Calculated properties

formula, symmetry, method, remark, ΔE_mix vs. P2 ZrTiSi₂Ge₂ and P2 HfTiSi₂Ge₂ [meV/atom]
HfZrTi₂Si₄Ge₄, "P2, no. 3", MS2, doubtful: it includes the strain energy of another functional's geometry, -0.977